Computed values

With TASK, we obtain for BaCu2O2 in I41/amd a calculated Eg,dir^TASK − Eg,fund^TASK of 0.00 eV. Calculations on Rb₂Cd₃O₄ in Cm with TASK yield a calculated Eg,dir^TASK − Eg,fund^TASK of 0.00 eV. With TASK, we obtain for Ag₂CdSiSeS₃ in Cm a calculated Eg,dir^TASK − Eg,fund^TASK of 0.14 eV. Calculations on germanium diselenide in P4₂/nmc with TASK yield a calculated Eg,dir^TASK − Eg,fund^TASK of 0.17 eV. With TASK, we obtain for BeAl₂SiN₄ in I4̄2m a calculated Eg,dir^TASK − Eg,fund^TASK of 0.00 eV. Calculations on MgBe2Se3 in Cc with TASK yield a calculated Eg,dir^TASK − Eg,fund^TASK of 0.28 eV. With TASK, we obtain for InGa2N3 in Cmc21 a calculated Eg,dir^TASK − Eg,fund^TASK of 0.00 eV. Calculations on Sr3ZnNb2O9 in P-3m1 with TASK yield a calculated Eg,dir^TASK − Eg,fund^TASK of 0.32 eV.